Computed values

When C on Si's site next to C on Si's site in 4H-SiC in P63mc (4H polytype, charge +2, C1 symmetry, local vibrational mode: the 2nd highest of 4 found about its light atoms) is calculated with DFT (r2SCAN) (remark: the structure may be metastable in r2SCAN; the structure changed as it relaxed; further local modes may be missing; may lie within the host's longitudinal optical band), the change in harmonic wavenumber when both of the defect's carbon-12 atoms are replaced by carbon-13 is -20.6 cm^-1. We ran DFT (r2SCAN) on the complex formed by an oxygen vacancy and a hydrogen interstitial defect in monoclinic HfO2 in P2_1/c (charge -2, at a 4-fold site of O, C1 symmetry, local vibrational mode: the 3rd highest of 3) (remark: may lie within the host's longitudinal optical band) and found that its harmonic isotopic shift on replacing ¹⁶O with ¹⁸O at a site 2.23 Å from the defect's H is -6.9 cm^-1. We ran DFT (r2SCAN) on the complex formed by silicon-site carbon and a lithium interstitial defect in α-quartz SiO2 (charge -1, C1 symmetry, local vibrational mode: the highest of 3, mainly a stretch of O-C) (remark: its lab check passed, but had no case like this) and found that its change in harmonic wavenumber when the defect's carbon-12 atom is replaced by carbon-13 is -15.8 cm^-1 and its harmonic isotopic shift on replacing ¹⁶O with ¹⁸O at a site 1.33 Å from the defect's C is -31.6 cm^-1. When the complex formed by nitrogen-site oxygen and a hydrogen interstitial defect in hexagonal GaN (charge 0, Cs symmetry, local vibrational mode: the 4th highest of 4, in a phonon gap) is calculated with DFT (r2SCAN) (remark: its lab check passed, but had no case like this), the harmonic frequency shift on replacing the defect's hydrogen with deuterium is -6.8 cm^-1, the H/D wavenumber ratio in the harmonic approximation on deuteration of the defect is 1.016 and the harmonic ¹⁶O → ¹⁸O isotope shift for the defect O atom is -17.9 cm^-1.